First-principles data

HSE06 + Boltzmann transport with a constant mean free path run on LuZnSn2 (space group P4/nmm), r2SCAN structure (remark: the same calculation in r2SCAN missed its lab check) finished: apparent Hall density at T = 295 K based on the magnitude of the average RH = 2.18 ×10²² cm⁻³, Hall mobility at 295 K divided by the mean free path in nm = 2.00 cm²/Vs